First-principles data

Formula  Symmetry  System  Method  Remark  Result
Al2AsN  Cm  Ga dopant on an Al site (site 3 of 4), 1-in-16 replacement  DFT (PBEsol)  -  average DOS within approximately ±0.4 eV of the Fermi level 0.057 states/eV per atom
insizwaite (platinum dibismuthide)  -  Ag dopant on a Pt site, doped with 12.5% silver  DFT (PBEsol)  -  average DOS within approximately ±0.4 eV of the Fermi level 0.418 states/eV per atom
rock-salt TiN  Fm-3m  Cl substituting for N, 1 in 16  AM05  doubtful: the k-mesh, or the interpolation on it, may be too coarse  average DOS within approximately ±0.4 eV of the Fermi level 0.399 states/eV per atom
ZrTaC2  R-3m  Ti substituting for Ta, 1 in 7  DFT (PBE)  -  average DOS within approximately ±0.4 eV of the Fermi level 0.268 states/eV per atom
Zr4Co7Si6  Im-3m  -  DFT (PBE)  doubtful  average DOS within approximately ±0.4 eV of the Fermi level 0.380 states/eV per atom
delta3-molybdenum mononitride  -  neutral Mo vacancy (site 2 of 2), 32-atom simulation cell  DFT (PBE)  -  average DOS within approximately ±0.4 eV of the Fermi level 0.448 states/eV per atom
Ni3PtSi4  Pm  -  r2SCAN+SOC  -  average DOS within approximately ±0.4 eV of the Fermi level 0.278 states/eV per atom
Ni5PtMn2  P4/mmm  Cu dopant on a Ni site (next to 4 Mn and 8 Ni), doped with 10% copper  DFT (PBEsol)  -  average DOS within approximately ±0.4 eV of the Fermi level 1.010 states/eV per atom; spin polarization near the Fermi level 17.86 %; net μ_spin per cell 17.79 μB; maximum site-projected spin moment 3.230 μB
TaMoSe4  P-6m2  neutral Mo vacancy, 24-atom cell  r2SCAN+rVV10  -  average DOS within approximately ±0.4 eV of the Fermi level 0.687 states/eV per atom
TiTaMo2Si8  C222  Ga substituting for Si (next to 3 Mo, 5 Si, 1 Ta and 1 Ti), 6.25% Ga  vdW-DF-cx  -  average DOS within approximately ±0.4 eV of the Fermi level 0.373 states/eV per atom
In4AsN2Sb  Pmm2  -  DFT (PBE)  -  average DOS within approximately ±0.4 eV of the Fermi level 0.267 states/eV per atom
MgCNi3  Pm-3m  -  DFT (r2SCAN)  doubtful  average DOS within approximately ±0.4 eV of the Fermi level 0.639 states/eV per atom; spin polarization near the Fermi level -14.94 %